Simulation summary

a vacancy of O at the 180° domain wall on (010) in polar orthorhombic (Pca21) HfO2, with the tetragonal pattern reversed and the polar layers in register, which is locally Pbca, at +1% biaxial strain across the polar axis, charge 0, defect at (0.25, 0.75, 0.25) of the non-polar parent's cell, 3-fold O site, one defect per 53 Å² of wall, wall moving with oxygen crossing the cation plane
functional: r2SCAN on r2SCAN+rVV10 geometries
remark: not checked against measurements
barrier to the wall stepping through the defect in the more favourable direction: 0.817 eV
barrier to the wall stepping through the defect in the less favourable direction: 0.863 eV
overall activation energy for the domain wall to cross the defect, easier direction: 0.933 eV
overall migration barrier of the domain wall past the defect in the harder direction: 0.944 eV
pristine-wall migration barrier for the same area of wall: 0.898 eV